DFT results

1. SnPtSe4 in P-3m1, point defect Bi_Pt, 1 of 4 replaced: MACE-MPA-0 (machine-learned potential) (remark: doubtful: it includes the strain energy of another functional's geometry) substitution energy E_sub 1.04 eV
2. Pt3Bi2S2 in I213, point defect Br_S, 1 of 8 replaced: revPBE density of states within about 0.4 eV of the Fermi energy 0.262 states/eV per atom
3. ReSTe in I-4m2, neutral point defect Re_i, 24 atoms per supercell, pure elements as reference: r2SCAN+rVV10 (remark: doubtful: it includes the strain energy of another functional's geometry) defect formation enthalpy ΔHf 4.74 eV
4. ordered BiGa0.5Al0.5O3 in R3, point defect Sn_Bi (site 1 of 2), 1 of 8 replaced: r²SCAN cell spin magnetic moment 1 μB, largest on-site spin moment 0.155 μB
5. BC8 Si (1 1 0), 7.0 Å layer with hydrogen surface passivation: r²SCAN slab thickness between the outermost non-H nuclei 6.786 Å, shortest distance between non-H atoms 2.301 Å
6. SnPtS4 in C2/m, two-dimensional (2D) nanosheet, 1-layer-thick film: PBE+D3(BJ) ΔEf -0.42 eV/atom
7. Li15Si4 in I-43d, neutral point defect Vac_Si, simulation box of 38 atoms: LDA (remark: doubtful) density of states within about 0.4 eV of the Fermi energy 0.193 states/eV per atom
8. Ti3Co3SiGe2 in P-6: PET-OMat-S (machine-learned potential) vt (polycrystal) 3.449 km/s, ΘD (elastic) 481.0 K
9. Pd5PtGe3 (0 1 0) in Amm2, film 17.3 angstroms in thickness: PBE calculated band gap 0.00 eV
10. GaAl4As5 in I-4, (100) surface, 18.0 Å film: PBE (remark: doubtful: it includes the strain energy of another functional's geometry) surface energy per unit area 1.19 J/m^2
11. VSSe in P3m1: SCAN density of states within about 0.2 eV of the Fermi energy 0.734 states/eV per atom
12. ordered Ba0.5Ca0.5Mo0.5W0.5O4 in I-4: PBEsol (remark: doubtful) directionally averaged hole effective mass (harmonic mean) 2.529 m0